Calculated properties

When LuGe3 (Cmcm) is calculated with GGA-PBEsol, the Debye temperature (elastic) is 325.2 K.
We ran WC on InGaAl8As4Sb6 (Pm) and found that its heat of formation is -0.21 eV/atom.
We ran HSE06 on PdAgZnTl (F-43m) (remark: without LO-TO splitting) and found that its highest phonon wavenumber at q = 0 (without LO–TO splitting) is 125 cm-1.
We ran rVV10 on GaBNP (Cmm2) and found that its heat of formation is -0.20 eV/atom.
When SrPdNiGa5 (Imm2) is calculated with vdW-DF-C09, the density of states within about 0.2 eV of the Fermi energy is 0.296 states/eV per atom.
We ran HSE06+D3(BJ) on C16H30Si2 (P-1) (remark: doubtful) and found that its CBM effective mass is 8.93 m_e.
We ran GGA-PBEsol on Cu2In3Sn2 (C2/m) and found that its lowest optical-branch frequency at the BZ center (negative for an imaginary mode) is 22.74 cm-1.
When RuCu3Al4 (P4/mmm) is calculated with GGA-PBEsol, the incompressibility is 153 GPa.
When CaV2In4 (I4/mmm) is calculated with PET-OMat-S (machine-learned potential) (remark: not the ground state), the lowest optical-branch frequency at the BZ center (negative for an imaginary mode) is 57.34 cm-1.
When YSc2GaC (P4/mmm) is calculated with MACE-MPA-0 (machine-learned potential), the incompressibility is 93 GPa.
When Cs2TiF2I4 (C2/m) (with the lattice vectors of Cs2TiF2Br4) is calculated with GGA-PBEsol, the strong-absorption onset (α = 10 μm⁻¹) is 0.788 eV, the reflectivity R(λ = 589 nm) is 14.89 %, the n(589 nm) is 2.241, the extinction coefficient at 589 nm is 0.166, the n(193 nm) is 2.140 and the extinction coefficient at 193 nm is 0.968.
When beta-O (+2% (0001) biaxial strain, out-of-plane dimension fixed) is calculated with rVV10, the maximum local spin moment is 0.646 μB, the strain energy Es is 0.434 meV atom⁻¹ and the average in-plane stress (σxx + σyy)/2 (tensile > 0) is 0.181 GPa.
When TaPt6Sn (P4/mmm) (-3% biaxial strain in the (001) plane) is calculated with GGA-PBEsol, the cell volume per atom is 15.4 A^3/atom.
We ran HSE06 on La2Al2Pb3Ge (P3m1) (+0.8% strain applied along the [11-20] axis) and found that its cell volume per atom is 28.4 A^3/atom.
We ran MS-PBEl on CdSnBi2 (Fm-3m) and found that its density of states within about 0.2 eV of the Fermi energy is 0.561 states/eV per atom and its average vF is 8.914 10⁵ m/s.
When Ta2WSi3C6 (P3m1) is calculated with vdW-DF3-opt1, the heat of formation is 0.00 eV/atom.